Calculated properties

According to HISS, Zn4TaNbN6 (C2) has an average volume per atom of 12 Å^3/atom.
According to PBEsol, IrTi2 (I4/mmm) has an average volume per atom of 15 Å^3/atom.